Computed values

Ni4AlPSe4 (P-3m1, No. 164) | r²SCAN+rVV10 | crystal density 5.80 g cm⁻³ | energy relative to competing phases 38 meV per atom | cohesion energy 4.31 eV/atom